crystal	case	functional	remark	result
amorphous In-Ga-Zn oxide (In:Ga:Zn = 1:3:6)	O atom (bonded to 2 Ga and 2 Zn; 3.87 Å from the defect) at an O vacancy holding one H (charge +1; as H on metal; the missing O was bonded to 1 Ga and 2 Zn; nearest metals Zn at 1.8 Å, Ga at 1.8 Å, Ga at 2.8 Å, Zn at 2.9 Å and Zn at 3.4 Å)	HSE06 on r2SCAN geometries	such values missed their lab check; a learned potential made the glass	quadrupole coupling C_Q of ¹⁷O -2.65 MHz
a-In-Ga-O (cation ratio In:Ga = 1:2)	O atom (bonded to 1 In and 2 Ga; 2.92 Å from the defect) at interstitial H (charge +1; as a hydroxyl; nearest metals Ga at 2.5 Å, In at 2.6 Å, Ga at 2.7 Å, Ga at 2.8 Å and In at 3.2 Å)	DFT (r2SCAN)	such values missed their lab check; a learned potential made the glass	quadrupole coupling C_Q of ¹⁷O 5.05 MHz; field-gradient asymmetry η 0.32
a-Ga-Zn-O (cation ratio Ga:Zn = 1:2)	O atom (neighbours Zn at 1.82 Å (which has 3 O), Ga at 1.87 Å (4 O), Zn at 1.97 Å (4 O); 3.85 Å from the defect) at an O vacancy with one H 2.1 Å away (charge +1; as H on metal; the missing O was bonded to 3 Ga; the metals nearest to the vacant site are Ga at 1.9 Å, Ga at 2.2 Å, Ga at 2.4 Å, Zn at 2.6 Å and Zn at 2.7 Å)	DFT (r2SCAN)	such values missed their lab check; a learned potential made the glass	quadrupole coupling C_Q of ¹⁷O 4.45 MHz; field-gradient asymmetry η 0.18
non-crystalline In–Ga–Zn oxide with [In]:[Ga]:[Zn] = 1:1:2	O atom (bonded to 2 In and 1 Ga; 3.21 Å from the defect) at an O vacancy with one H 4.3 Å away (charge -1; as H on metal; the missing O was bonded to 2 In and 2 Zn; the metals nearest to the vacant site are In at 1.7 Å, Zn at 1.9 Å, Zn at 2.0 Å, Zn at 2.6 Å and Zn at 3.3 Å)	LAK on r2SCAN geometries	such values missed their lab check; a learned potential made the glass; it may ionize in a larger cell; metals trap two of the electrons, and in HSE06 such forms are almost never as stable as charge +1; includes a lasting rearrangement of the glass	quadrupole coupling C_Q of ¹⁷O 2.94 MHz
amorphous In-Ga-Zn oxide (In:Ga:Zn = 1:2:1)	O atom (bonded to 1 In, 1 Ga and 2 Zn; 3.31 Å from the defect) at interstitial H (charge -1; as H on metal; nearest metals Zn at 1.7 Å, Ga at 1.9 Å, Zn at 2.4 Å, Ga at 2.5 Å and In at 3.4 Å)	HSE06 on r2SCAN geometries	such values missed their lab check; a learned potential made the glass; usually not the lowest form at this charge	quadrupole coupling C_Q of ¹⁷O -4.31 MHz
amorphous Ga-Zn oxide (Ga:Zn = 1:1)	O atom (bonded to 2 Ga and 2 Zn at 1.88 to 2.03 Å), defect-free, quenched sample 3	LAK on r2SCAN geometries	such values missed their lab check; a learned potential made the glass	quadrupole coupling C_Q of ¹⁷O 1.39 MHz
non-crystalline In–Ga–Zn oxide with [In]:[Ga]:[Zn] = 3:2:1	O atom (neighbours Ga at 1.89 Å (which has 5 O), In at 2.06 Å (5 O), In at 2.20 Å (5 O); 2.24 Å from the defect) at an O vacancy holding one H (charge -1; as H on metal; the missing O was bonded to 2 In and 1 Ga; nearest metals Ga at 1.9 Å, In at 2.3 Å, In at 2.3 Å, In at 3.3 Å and In at 3.5 Å)	HSE06 on r2SCAN geometries	such values missed their lab check; a learned potential made the glass; it may ionize in a larger cell; metals trap two of the electrons, and in HSE06 such forms are almost never as stable as charge +1	quadrupole coupling C_Q of ¹⁷O -3.99 MHz; field-gradient asymmetry η 0.86
amorphous In-Zn oxide (In:Zn = 1:2)	O atom (bonded to 3 In and 1 Zn; 2.93 Å from the defect) at interstitial H (charge +1; as a hydroxyl; nearest metals Zn at 2.3 Å, Zn at 2.4 Å, In at 2.5 Å, Zn at 2.5 Å and Zn at 2.6 Å)	HSE06 on r2SCAN geometries	such values missed their lab check; a learned potential made the glass; the sign means little, as η is near 1	quadrupole coupling C_Q of ¹⁷O 2.44 MHz
amorphous In-Ga oxide (In:Ga = 3:1)	O atom (bonded to 4 In; 2.93 Å from the defect) at an O vacancy holding one H (charge +1; as H on metal; the missing O was bonded to 4 In; nearest metals In at 2.2 Å, In at 2.3 Å, In at 2.3 Å, In at 2.4 Å and In at 3.6 Å)	DFT (r2SCAN)	such values missed their lab check; a learned potential made the glass	quadrupole coupling C_Q of ¹⁷O -3.24 MHz; field-gradient asymmetry η 0.30
a-In-Ga-O (cation ratio In:Ga = 2:1)	O atom (bonded to 3 In; 3.61 Å from the defect) at an O vacancy with one H 4.4 Å away (charge +1; as H on metal; the missing O was bonded to 1 In and 2 Ga; the metals nearest to the vacant site are Ga at 2.1 Å, Ga at 2.5 Å, In at 2.7 Å, In at 3.1 Å and Ga at 3.2 Å)	LAK on r2SCAN geometries	such values missed their lab check; a learned potential made the glass	quadrupole coupling C_Q of ¹⁷O 3.96 MHz
amorphous In-Ga-Zn oxide (In:Ga:Zn = 10:1:1)	O atom (bonded to 3 In; 3.62 Å from the defect) at interstitial H (charge -1; as a hydroxyl; nearest metals In at 2.5 Å, In at 2.7 Å, In at 2.8 Å, Ga at 2.8 Å and Ga at 2.9 Å)	DFT (r2SCAN)	such values missed their lab check; a learned potential made the glass; it may ionize in a larger cell; metals trap two of the electrons, and in HSE06 such forms are almost never as stable as charge +1	quadrupole coupling C_Q of ¹⁷O 5.82 MHz; field-gradient asymmetry η 0.41
amorphous In-Ga oxide (In:Ga = 1:5)	O atom (bonded to 2 In and 2 Ga; 3.88 Å from the defect) at interstitial H (charge +1; as a hydroxyl; nearest metals Ga at 2.3 Å, Ga at 2.6 Å, Ga at 2.8 Å, Ga at 2.8 Å and Ga at 2.8 Å)	DFT (r2SCAN)	such values missed their lab check; a learned potential made the glass	quadrupole coupling C_Q of ¹⁷O 2.63 MHz; field-gradient asymmetry η 0.74
amorphous In-Ga-Zn oxide (In:Ga:Zn = 5:1:3)	O atom (bonded to 2 In and 2 Zn at 1.93 to 2.30 Å), defect-free, quenched sample 6	r2SCAN with semicore states	such values missed their lab check; a learned potential made the glass	quadrupole coupling C_Q of ¹⁷O 2.65 MHz
amorphous InGaZnO4 (cooled at 270 K/ps)	O atom (bonded to 1 In and 2 Ga; 2.79 Å from the defect) at an O vacancy with one H 2.7 Å away (charge -1; as H on metal; the missing O was bonded to 1 In, 1 Ga and 1 Zn; the metals nearest to the vacant site are In at 1.3 Å, Ga at 1.6 Å, Zn at 2.7 Å, In at 3.1 Å and Ga at 3.4 Å)	LAK on r2SCAN geometries	such values missed their lab check; a learned potential made the glass; metals trap two of the electrons, and in HSE06 such forms are almost never as stable as charge +1	quadrupole coupling C_Q of ¹⁷O 5.87 MHz
amorphous In-Ga oxide (In:Ga = 1:1)	O atom (bonded to 3 Ga at 1.85 to 1.95 Å), defect-free, quenched sample 5	LAK on r2SCAN geometries	such values missed their lab check; a learned potential made the glass	quadrupole coupling C_Q of ¹⁷O 4.78 MHz
amorphous In-Ga-Zn oxide (In:Ga:Zn = 1:4:1)	O atom (of a hydroxyl; neighbours Ga at 2.02 Å (which has 5 O), In at 2.17 Å (6 O), Zn at 2.23 Å (4 O); H at 0.969 Å; 0.97 Å from the defect) at interstitial H (charge -1; as a hydroxyl; nearest metals Ga at 2.5 Å, Zn at 2.7 Å, In at 2.7 Å, Ga at 3.0 Å and In at 3.0 Å)	HSE06 on r2SCAN geometries	such values missed their lab check; a learned potential made the glass; it may ionize in a larger cell; metals trap two of the electrons, and in HSE06 such forms are almost never as stable as charge +1; includes a lasting rearrangement of the glass	quadrupole coupling C_Q of ¹⁷O -6.30 MHz; field-gradient asymmetry η 0.27
amorphous In-Ga-Zn oxide (In:Ga:Zn = 2:1:3)	O atom (bonded to 2 In and 2 Zn at 2.00 to 2.19 Å), defect-free, quenched sample 7	r2SCAN with semicore states	such values missed their lab check; a learned potential made the glass	quadrupole coupling C_Q of ¹⁷O -3.06 MHz
non-crystalline In–Ga–Zn oxide with [In]:[Ga]:[Zn] = 2:1:1	O atom (of a hydroxyl; neighbours In at 2.08 Å (which has 6 O), In at 2.29 Å (6 O), In at 2.51 Å (7 O); H at 0.982 Å; 0.98 Å from the defect) at interstitial H (charge +1; as a hydroxyl; nearest metals Zn at 2.5 Å, In at 2.5 Å, Ga at 2.7 Å, In at 2.7 Å and In at 2.9 Å)	LAK on r2SCAN geometries	such values missed their lab check; a learned potential made the glass; includes a lasting rearrangement of the glass; the sign means little, as η is near 1	quadrupole coupling C_Q of ¹⁷O -5.22 MHz; field-gradient asymmetry η 0.99
non-crystalline In–Ga–Zn oxide with [In]:[Ga]:[Zn] = 4:1:1	O atom (bonded to 3 In and 1 Zn; 3.42 Å from the defect) at an O vacancy (charge 0; the missing O was bonded to 4 In; nearest metals In at 1.8 Å, In at 2.1 Å, In at 2.2 Å, In at 2.8 Å and In at 3.5 Å)	DFT (r2SCAN)	such values missed their lab check; a learned potential made the glass; includes a lasting rearrangement of the glass	quadrupole coupling C_Q of ¹⁷O 1.83 MHz; field-gradient asymmetry η 0.41
non-crystalline In–Ga–Zn oxide with [In]:[Ga]:[Zn] = 3:1:1	O atom (bonded to 1 In and 2 Ga at 1.86 to 2.08 Å), non-defective cell, melt-quench realization 8	LAK on r2SCAN geometries	such values missed their lab check; a learned potential made the glass	quadrupole coupling C_Q of ¹⁷O 5.69 MHz
amorphous Ga-Zn oxide (Ga:Zn = 5:1)	O atom (bonded to 2 Ga and 1 Zn; 3.39 Å from the defect) at an O vacancy holding two H (charge 0; as two H on metals; the missing O was bonded to 3 Ga; nearest metals Ga at 1.7 Å, Ga at 1.9 Å, Ga at 2.3 Å, Ga at 3.3 Å and Ga at 3.4 Å)	HSE06 on r2SCAN geometries	such values missed their lab check; a learned potential made the glass	quadrupole coupling C_Q of ¹⁷O 5.71 MHz
amorphous Ga-Zn oxide (Ga:Zn = 2:1)	O atom (bonded to 4 Ga; to 3 Ga without the defect; 3.50 Å from the defect) at an O vacancy (charge +2; the missing O was bonded to 3 Ga; nearest metals Ga at 1.9 Å, Ga at 1.9 Å, Ga at 2.1 Å, Ga at 3.2 Å and Zn at 3.5 Å)	HSE06 on r2SCAN geometries	such values missed their lab check; a learned potential made the glass; includes a lasting rearrangement of the glass	quadrupole coupling C_Q of ¹⁷O 3.68 MHz
amorphous In-Ga-Zn oxide (In:Ga:Zn = 2:3:1)	O atom (bonded to 2 In and 2 Ga; to 1 In and 2 Ga without the defect; 3.63 Å from the defect) at interstitial H (charge -1; as a hydroxyl; nearest metals In at 2.3 Å, Ga at 2.5 Å, Ga at 2.6 Å, Ga at 2.7 Å and Zn at 3.0 Å)	LAK on r2SCAN geometries	such values missed their lab check; a learned potential made the glass; metals trap two of the electrons, and in HSE06 such forms are almost never as stable as charge +1; includes a lasting rearrangement of the glass	quadrupole coupling C_Q of ¹⁷O 2.52 MHz
amorphous In-Zn oxide (In:Zn = 5:1)	O atom (bonded to 4 In; 3.23 Å from the defect) at an O vacancy (charge +2; the missing O was bonded to 2 In and 1 Zn; nearest metals Zn at 2.3 Å, In at 2.3 Å, In at 2.5 Å, Zn at 3.0 Å and Zn at 3.1 Å)	DFT (r2SCAN)	such values missed their lab check; a learned potential made the glass	quadrupole coupling C_Q of ¹⁷O -2.42 MHz; field-gradient asymmetry η 0.77
a-In-Zn-O (cation ratio In:Zn = 1:1)	O atom (bonded to 2 In and 2 Zn; 3.10 Å from the defect) at an O vacancy (charge 0; the missing O was bonded to 1 In and 2 Zn; nearest metals Zn at 1.4 Å, Zn at 1.7 Å, In at 1.9 Å, Zn at 3.4 Å and Zn at 3.5 Å)	DFT (r2SCAN)	such values missed their lab check; a learned potential made the glass	quadrupole coupling C_Q of ¹⁷O 1.78 MHz; field-gradient asymmetry η 0.81
a-In-Zn-O (cation ratio In:Zn = 1:5)	O atom (bonded to 1 In and 3 Zn; 3.98 Å from the defect) at interstitial H (charge -1; as H on metal; nearest metals Zn at 1.6 Å, Zn at 1.8 Å, Zn at 2.2 Å, Zn at 3.3 Å and Zn at 3.3 Å)	DFT (r2SCAN)	such values missed their lab check; a learned potential made the glass; usually not the lowest form at this charge; includes a lasting rearrangement of the glass	quadrupole coupling C_Q of ¹⁷O -1.98 MHz; field-gradient asymmetry η 0.67
a-In-Zn-O (cation ratio In:Zn = 2:1)	O atom (bonded to 3 In and 1 Zn; 3.95 Å from the defect) at interstitial H (charge -1; as H on metal; nearest metals Zn at 1.8 Å, In at 1.9 Å, Zn at 2.3 Å, Zn at 2.9 Å and In at 3.5 Å)	LAK on r2SCAN geometries	such values missed their lab check; a learned potential made the glass; usually not the lowest form at this charge	quadrupole coupling C_Q of ¹⁷O -2.44 MHz
a-Ga-Zn-O (cation ratio Ga:Zn = 1:5)	O atom (bonded to 2 Ga and 1 Zn; 3.18 Å from the defect) at interstitial H (charge -1; as a hydroxyl; nearest metals Ga at 2.4 Å, Zn at 2.6 Å, Zn at 2.7 Å, Zn at 2.8 Å and Zn at 2.8 Å)	DFT (r2SCAN)	such values missed their lab check; a learned potential made the glass; metals trap two of the electrons, and in HSE06 such forms are almost never as stable as charge +1; includes a lasting rearrangement of the glass	quadrupole coupling C_Q of ¹⁷O 4.51 MHz; field-gradient asymmetry η 0.42
In2O3 (amorphous)	O atom (bonded to 3 In; 3.96 Å from the defect) at interstitial H (charge -1; as H on metal; nearest metals In at 1.9 Å, In at 2.7 Å, In at 2.9 Å, In at 3.1 Å and In at 3.2 Å)	DFT (r2SCAN)	such values missed their lab check; a learned potential made the glass; usually not the lowest form at this charge	quadrupole coupling C_Q of ¹⁷O 4.83 MHz; field-gradient asymmetry η 0.75
amorphous In-Ga-Zn oxide (In:Ga:Zn = 1:3:2)	O atom (bonded to 1 In, 1 Ga and 2 Zn; 3.04 Å from the defect) at an O vacancy with one H 3.9 Å away (charge -1; as H on metal; the missing O was bonded to 1 Ga and 3 Zn; the metals nearest to the vacant site are Ga at 1.6 Å, Zn at 1.6 Å, Ga at 2.0 Å, Ga at 3.2 Å and Ga at 3.3 Å)	DFT (r2SCAN)	such values missed their lab check; a learned potential made the glass; it may ionize in a larger cell; metals trap two of the electrons, and in HSE06 such forms are almost never as stable as charge +1	quadrupole coupling C_Q of ¹⁷O -2.85 MHz; field-gradient asymmetry η 0.24